Simulation summary

Formula; Space group; System; Method; Remark; Result
IrSi; Pnma; Ge diffusing by the vacancy mechanism, Si-substitutional, in a pair with V_Si, axes chosen so that c > a > b; DFT (r2SCAN); -; "germanium Bader net charge in the minimum-energy state 0.54 e; magnetic moment of Ge in the lowest-energy state 0 μ_B; ground-state relaxation volume -2.2 Å³; shortest Ge–Ir interatomic distance in the most stable configuration 2.48 Å; shortest Ge–Si interatomic distance in the most stable configuration 2.67 Å"
an extra Ge atom in amorphous silicon oxycarbide with 9% C and no H; -; charge 0, mean over cells; DFT (r2SCAN); the glass is a bond-switching model; "Bader charge of Ge at the transition state of migration 0.68 e; M_tot at the migration TS 0.0 μ_B; d_min(Ge–X), X = any atom, migration saddle point 1.96 Å; network deformation energy of the glass in the activated state of the diffusion hop 4.01 eV"
Si₀.₅Ge₀.₅(100)-2×1 with 1 ML of Cl (one on every dimer atom); -; "surface Ge atom (bonded to 2 Si and Ge, and to C of the adsorbate; 1.9 Å below the adsorbate-free surface's top heavy atom) beside reacted ZnEt2 (split into C2H5ClZn (with Cl from the slab, on Cl) and C2H5 (on Ge)), θ = 0.82 nm⁻²"; r²SCAN on r²SCAN+rVV10 geometries; "one random arrangement of the alloy; other products may be lower"; "ground-state q_Bader(Ge) 0.30 e; Bader charge of Ge with the core hole (hole charge included) -0.26 e"
additional germanium atom in the amorphous TiO₂ matrix; -; q = +4, mean over supercells; DFT (r2SCAN); a learned potential made the glass; "Bader charge of Ge at the transition state of migration 2.46 e; M_tot at the migration TS 0.0 μ_B; d_min(Ge–X), X = any atom, migration saddle point 1.71 Å; network deformation energy of the glass in the activated state of the diffusion hop 8.94 eV"
an extra Ge atom in amorphous Zr2Al2O7; -; charge +1, mean over cells' lowest sites; DFT (r2SCAN); "a learned potential made the glass; charge or spin leaves the guest in some cells"; "Bader charge of Ge 1.11 e; net spin moment 1 μ_B"
Ge(100)-(2×1) with two Cl atoms per dimer, one at each end; -; "surface Ge atom (bonded to Cl and 2 Ge, and to O of the adsorbate; 1.0 Å below the adsorbate-free surface's top heavy atom) beside reacted RuO4 (inserted into a surface bond), θ = 0.78 nm⁻²"; r²SCAN on r²SCAN+rVV10 geometries; other products may be lower; "ground-state q_Bader(Ge) 1.06 e; Bader charge of Ge with the core hole (hole charge included) 0.97 e"
Os; P6₃/mmc; Ge replacing Os at the I2 fault, (0001) plane,; DFT (r2SCAN); -; "Bader charge of Ge at the site nearest the fault plane 0.33 e; distance between germanium and its closest atom, for Ge on the site nearest the fault plane 2.737 Å; net atomic charge of Ge from Bader analysis, far from the fault 0.39 e; Ge nearest-neighbour distance far from the fault plane 2.695 Å; relaxation volume far from the fault 0.7 Å³"
α-quartz GeO2; P3121; Hf on Ge's site next to interstitial H, charge +1, atom: Ge with 4 O at 1.72 to 1.83 Å, 2.3 Å from the defect; DFT (r2SCAN); -; "Ge Bader charge q (ground state) 2.50 e; change in Ge Bader charge relative to the perfect crystal -0.02 e"
ZrSi₂; Cmcm; Ge diffusing interstitially, cell edges c, a, b in order of increasing length; DFT (r2SCAN); -; "germanium Bader net charge in the minimum-energy state -0.63 e; magnetic moment of Ge in the lowest-energy state 0 μ_B; ground-state relaxation volume 17.6 Å³; shortest Ge–Si interatomic distance in the most stable configuration 2.51 Å; shortest Ge–Zr interatomic distance in the most stable configuration 2.81 Å"
Ti3SiC2; P63/mmc; Ge migration by the interstitial mechanism; DFT (r2SCAN); -; "germanium Bader net charge in the minimum-energy state -0.99 e; magnetic moment of Ge in the lowest-energy state 0 μ_B; ground-state relaxation volume 10.9 Å³; shortest Ge–Ti interatomic distance in the most stable configuration 2.69 Å; shortest Ge–Si interatomic distance in the most stable configuration 3.00 Å"
additional germanium atom in the amorphous AlN matrix; -; in the +4 charge state, mean over the most stable site of each cell; DFT (r2SCAN); a learned potential made the glass; "Bader charge of Ge 2.01 e; net spin moment 0.0 μ_B"
extra Ge atom in organosilicate glass (SiCOH) with one methyl group to each Si; -; in the +1 charge state, mean over the most stable site of each cell; DFT (r2SCAN); the glass is a bond-switching model; "Bader charge of Ge 0.76 e; net spin moment 1 μ_B"
single Ge impurity atom in glassy SiO₂ with 1 OH group to 6 Si; -; in the 0 charge state, mean over the most stable site of each cell; DFT (r2SCAN); the glass is a bond-switching model; "Bader charge of Ge 1.32 e; net spin moment 0.0 μ_B"
C-type Y₂O₃; -; Ge–F defect pair (GeY–FO), charge +2, on the Y site with 6 O at 2.25 to 2.33 Å, atom: Ge with 4 O at 1.80 to 1.83 Å, part of the defect; DFT (r2SCAN); -; Ge Bader charge q (ground state) 2.39 e
TiB₂; P6/mmm; substitutional Ge impurity at the B site (GeB); DFT (r2SCAN); -; "Bader charge on Ge -0.78 e; local magnetic moment on Ge 0 μ_B; relaxation volume 11.6 Å³; minimum Ge-B distance 1.94 Å; minimum Ge-Ti distance 2.46 Å"
additional germanium atom in the amorphous WSi₂ matrix; -; largest-void insertion with ionic relaxation, mean of the per-site values; DFT (r2SCAN); a learned potential made the glass; "atoms-in-molecules (AIM) charge on Ge at the saddle of the easiest diffusion jump -0.21 e; volume of the Bader basin of Ge at the easiest hop's saddle 16.2 Å³; magnetic moment of Ge at the saddle point of the lowest-barrier hop 0 μ_B; NN distance of Ge (saddle point, lowest-barrier hop) 2.44 Å"